First-principles data

Within DFT (r2SCAN), cubic Rb₄Ta₃NbO₁₂ (space group Im-3m) is found to have a conduction-band effective mass of 0.43 m_0.
ZnAlBiTe (space group R3m) was studied in PET-OMat-S (machine-learned potential) (remark: without LO-TO splitting), where its highest Γ-point phonon frequency equals 295 1/cm.
monoclinic Cd₂Ge₂AsP₃ (space group C2) (under uniaxial strain of +1% in the [100] direction) was studied in r²SCAN+rVV10, where its average volume per atom equals 23 Å3/atom.
monoclinic Sn₂GeSiO₈ (space group C2/m) was studied in DFT (PBEsol), where its enthalpy of formation equals -2.0 eV per atom.
Within DFT (r2SCAN), rhombohedral GeSi₃ (space group R3m) ((0001) plane strained biaxially by +0.8%) is found to have an out-of-plane strain normal to (0001) of -0.300 %.
NaIrTe2 (space group P-3m1) was studied in HISS, where its Θ_D (elastic) equals 226.8 K.
tetragonal Ti₃MoAl₂ (space group P4/mmm) was studied in DFT (PBEsol), where its average volume per atom equals 16 Å3/atom.
cubic ZrRuCoAl (space group F-43m) was studied in DFT (PBEsol), where its theoretical energy gap equals 0.0 eV.